First-principles data

r²SCAN+D3(BJ) run on monoclinic Hg2SeS (P21/m) finished: theoretical density = 8.150 g/cm^3, average nearest-neighbor distance = 2.411 Å, unit-cell parameter a = 4.362 Å, unit cell dimension b = 6.505 Å, cell length c = 7.356 Å, lattice angle β of the conventional cell = 90.05 °
DFT-PBEsol run on tetragonal SrAu2Zn2 (1 0 0) (P4/nmm), 6.8 Å film (remark: doubtful: the k-mesh, or the interpolation on it, may be too coarse) finished: density of states within about 0.2 eV of the Fermi energy = 0.371 states/eV per atom
vdW-DF run on tetragonal LiBaBi (P4/nmm), neutral bismuth vacancy (V_Bi), 24-atom cell (remark: doubtful) finished: total magnetic moment per cell = 0.000 μ_B, highest spin magnetic moment among all atomic sites = 0.000 μ_B
DFT-r2SCAN run on rhombohedral Rh3Al4 (R-3m), neutral interstitial hydrogen atom (H_i), 28-atom cell finished: maximum change in position of a host atom = 0.084 Å